{"formula": "tetragonal CaZn₂GaSi (100) surface", "sg": "No. 119", "case": "4.0 Å thick layer", "xc": "HSEsol", "work function φ [eV]": 4.32}
{"formula": "monoclinic Ti₂WCu₄Al (010) surface", "sg": "No. 11", "case": "5.0 Å thick layer", "xc": "HSE06", "work function φ [eV]": 3.72}
{"formula": "ScNiSn", "case": "(100) thin film, ≈10 Å thick, Sn → In substitution at the outermost Sn sites", "xc": "PBEsol", "work function φ [eV]": 4.23}
{"formula": "cubic MgTaRuIr (110) surface", "sg": "No. 216", "case": "19.8 Å thick layer", "xc": "HSE06", "remark": "doubtful", "work function φ [eV]": 4.37}
{"formula": "monoclinic Hf₃BSe₃ (010) surface", "sg": "No. 11", "case": "5.3 Å thick layer", "xc": "HSE06", "work function φ [eV]": 4.25}
{"formula": "LaNiCuAl2", "sg": "P4/nmm", "case": "(100) surface, 8.4 Å film", "xc": "r2SCAN", "work function φ [eV]": 3.73}
{"formula": "rhombohedral Ru₃PtGa₄ (101̄0) surface", "sg": "No. 166", "case": "4.9 Å thick layer", "xc": "r2SCAN", "work function φ [eV]": 4.78}
{"formula": "RhNiCuGa", "sg": "F-43m", "case": "(110) surface, 8.2 Å film", "xc": "PBEsol", "work function φ [eV]": 4.96}
{"formula": "tetragonal Sc₃ZrPd₂ (110) surface", "sg": "No. 123", "case": "9.3 Å thick layer", "xc": "PBEsol", "work function φ [eV]": 3.54}
{"formula": "trigonal Pt₂AgTe₃ (0001) surface", "sg": "No. 164", "case": "15.5 Å thick layer", "xc": "r²SCAN+SOC", "work function φ [eV]": 4.64}
{"formula": "Rh2CoSe6", "case": "(100) film, about 9 Å thick (on the ordered crystal's own axes), with S for the outermost Se", "xc": "HSE06", "work function φ [eV]": 5.40}
{"formula": "rhombohedral Ta₅Mo₂ (0001) surface", "sg": "No. 166", "case": "19.5 Å thick layer", "xc": "r²SCAN+SOC", "work function φ [eV]": 3.63}
{"formula": "tetragonal TbRu₂P₂ (100) surface", "sg": "No. 139", "case": "4.0 Å thick layer", "xc": "HISS", "remark": "doubtful", "work function φ [eV]": 4.37}
{"formula": "orthorhombic Sc₆IrAg₅ (010) surface", "sg": "No. 65", "case": "7.1 Å thick layer", "xc": "r²SCAN+D3(BJ)+SOC", "work function φ [eV]": 3.69}
{"formula": "tetragonal YbAu₂Si₂ (100) surface", "sg": "No. 139", "case": "10.6 Å thick layer", "xc": "PBEsol", "work function φ [eV]": 4.44}
{"formula": "monoclinic Ca₂Ru₃O₈ (110) surface", "sg": "No. 12", "case": "5.0 Å thick layer", "xc": "r2SCAN", "work function φ [eV]": 3.91}
{"formula": "monoclinic WIrRh (010) surface", "sg": "No. 11", "case": "10.8 Å thick layer", "xc": "mBEEF", "work function φ [eV]": 5.17}
{"formula": "Zr3Pt2AuAl3", "sg": "P-62m", "case": "(10-10) surface, 5.9 Å film", "xc": "SOGGA", "work function φ [eV]": 3.64}
{"formula": "tetragonal BaIrRhB₂ (100) surface", "sg": "No. 119", "case": "7.8 Å thick layer", "xc": "PBEsol", "work function φ [eV]": 3.81}
{"formula": "Mo4BSi", "sg": "P4/mcc", "case": "(110) surface, 8.1 Å film", "xc": "PBEsol", "work function φ [eV]": 4.24}
{"formula": "orthorhombic NiCu₃ (001) surface", "sg": "No. 59", "case": "12.9 Å thick layer", "xc": "PBEsol", "work function φ [eV]": 4.91}
{"formula": "tetragonal Ti₅Co₄Cu (110) surface", "sg": "No. 123", "case": "8.3 Å thick layer", "xc": "LDA", "work function φ [eV]": 3.88}
{"formula": "LaPtRhGe₂", "case": "(100) thin film, film thickness ~8 Å, plane indexed on the ordered lattice, Ru replacing the outermost Pt atoms", "xc": "optB88-vdW", "work function φ [eV]": 4.00}
{"formula": "pyrite PdN₂ (001) surface", "case": "9.7 Å thick layer", "xc": "PBEsol", "work function φ [eV]": 4.39}
{"formula": "monoclinic Ni₄Au₂Si₇ (001) surface", "sg": "No. 12", "case": "14.9 Å thick layer", "xc": "LDA", "work function φ [eV]": 4.90}
{"formula": "monoclinic ScPd₆Ga₂ (110) surface", "sg": "No. 12", "case": "7.7 Å thick layer", "xc": "r²SCAN+D3(BJ)", "work function φ [eV]": 4.58}
{"formula": "Sc2ZrPd", "sg": "P4/mmm", "case": "(110) surface, 9.3 Å film", "xc": "HSE06", "work function φ [eV]": 3.41}
{"formula": "hexagonal Mg₅Cu (101̄0) surface", "sg": "No. 189", "case": "18.4 Å thick layer", "xc": "r2SCAN", "work function φ [eV]": 3.44}
{"formula": "tetragonal SrPtAgGa₂ (100) surface", "sg": "No. 129", "case": "6.6 Å thick layer", "xc": "r²SCAN+SOC", "work function φ [eV]": 3.68}
{"formula": "tetragonal DyAu₂Al₂ (100) surface", "sg": "No. 129", "case": "4.3 Å thick layer", "xc": "PBEsol+U", "work function φ [eV]": 3.99}
{"formula": "CuSiAsS", "sg": "R3m", "case": "(11-20) surface, 5.6 Å film", "xc": "r²SCAN+SOC", "work function φ [eV]": 5.36}
{"formula": "tetragonal VPt₇ (100) surface", "sg": "No. 139", "case": "5.8 Å thick layer", "xc": "HSE06", "work function φ [eV]": 5.38}